DFT results

[r2SCAN meta-GGA] tetragonal ZrNi2Si2 [I4/mmm, no. 139], Se_i center: lattice volume expansion due to a single selenium interstitial = 26.2 Å^3, change in total cell magnetisation on addition of one selenium atom = 0.00 μ_B
[r2SCAN meta-GGA] monoclinic Mg2As2O7·2H2O [P21/c, no. 14], Se_i center: lattice volume expansion due to a single selenium interstitial = 25.5 Å^3, change in total cell magnetisation on addition of one selenium atom = 0.00 μ_B